| Compound | Symmetry | Theory | Excess of the least direct gap over the band gap by DD-r2SCANH [eV] |
|---|---|---|---|
| beta-HfNBr | R-3m | DD-r2SCANH with spin-orbit coupling | 0.73 |
| low cristobalite (SiO₂) | - | DD-r2SCANH | 0.00 |
| orthorhombic MgSiN2 | Pna21 | DD-r2SCANH | 0.45 |
| ScAsO3 | R-3 | DD-r2SCANH with spin-orbit coupling | 0.73 |